Calculated properties

Task: estimate the DFT (PBE) result for LuTaO4 (P-4m2).
Answer: harmonic average of the effective mass of holes over crystal directions 1.455 m₀